Simulation summary

Sr8Al3 [P-1]; r2SCAN meta-GGA; electronic DOS at the Fermi energy: 0.21 per eV per atom
monoclinic SrN2 [C2/c, no. 15]; r2SCAN meta-GGA; electronic DOS at the Fermi energy: 0.15 per eV per atom
CoNiPd [C2/m]; r2SCAN meta-GGA; electronic DOS at the Fermi energy: 0.77 per eV per atom
Sr2Cu2Sn3 [Cmcm]; r2SCAN meta-GGA; electronic DOS at the Fermi energy: 0.38 per eV per atom
monoclinic Y4Bi2AsS [P2/m, no. 10]; r2SCAN+rVV10; electronic DOS at the Fermi energy: 0.27 per eV per atom
orthorhombic LaFeSi2 [Pnma, no. 62]; r2SCAN meta-GGA; electronic DOS at the Fermi energy: 0.48 per eV per atom
monoclinic AgAu3InGa [P21/m, no. 11]; r2SCAN meta-GGA; electronic DOS at the Fermi energy: 0.26 per eV per atom
Y2Pd5Ga5 [Pmmm]; r2SCAN meta-GGA; electronic DOS at the Fermi energy: 0.47 per eV per atom
monoclinic MgPd4Ag [C2/m, no. 12]; r2SCAN meta-GGA; electronic DOS at the Fermi energy: 0.45 per eV per atom
rhombohedral CuS2 [R-3m, no. 166]; r2SCAN meta-GGA; electronic DOS at the Fermi energy: 0.43 per eV per atom
monoclinic Y6C2NS3 [C2/m, no. 12]; r2SCAN meta-GGA; electronic DOS at the Fermi energy: 0.16 per eV per atom
cubic TaCrMnGa [F-43m, no. 216]; r2SCAN meta-GGA; electronic DOS at the Fermi energy: 0.030 per eV per atom
tetragonal Ni14ZnSn [P4/mmm, no. 123]; r2SCAN meta-GGA; electronic DOS at the Fermi energy: 1.06 per eV per atom
Ti10AlSb5 [I422]; r2SCAN meta-GGA; electronic DOS at the Fermi energy: 0.90 per eV per atom
cubic La3Ru4Ge4 [I-43m, no. 217]; r2SCAN meta-GGA; electronic DOS at the Fermi energy: 0.84 per eV per atom
Mg2Pd2CuZn5 [P4/mbm]; r2SCAN meta-GGA; electronic DOS at the Fermi energy: 0.30 per eV per atom
rhombohedral As8Te9 [R-3m, no. 166]; r2SCAN+rVV10; electronic DOS at the Fermi energy: 0.031 per eV per atom
tetragonal NiZn8 [I4/mmm, no. 139]; r2SCAN meta-GGA; electronic DOS at the Fermi energy: 0.22 per eV per atom
Rb4NaCe3S8 [R-3m]; r2SCAN+rVV10; electronic DOS at the Fermi energy: 0.92 per eV per atom
tetragonal RhPdPt2 [P4/mmm, no. 123]; r2SCAN meta-GGA; electronic DOS at the Fermi energy: 1.17 per eV per atom
AcMg2In2 [I4/mmm]; r2SCAN meta-GGA; electronic DOS at the Fermi energy: 0.32 per eV per atom
orthorhombic CaAl [Pbcm, no. 57]; r2SCAN meta-GGA; electronic DOS at the Fermi energy: 0.71 per eV per atom
orthorhombic LaY2Sb3 [Immm, no. 71]; r2SCAN+rVV10; electronic DOS at the Fermi energy: 0.10 per eV per atom
orthorhombic ZrCo5P2 [Immm, no. 71]; r2SCAN meta-GGA; electronic DOS at the Fermi energy: 0.51 per eV per atom